Computed values

Ti3VAl2C2 in P3m1, +1% biaxial strain in the (0001) plane by DFT (r2SCAN) → energy relative to the unstrained cell 2.577 meV/atom, mean in-plane stress, positive in tension 3.148 GPa